When CuGaSiSe4 (I-4) is calculated with PET-OMAD-S (machine-learned potential), the bulk modulus is 44 GPa.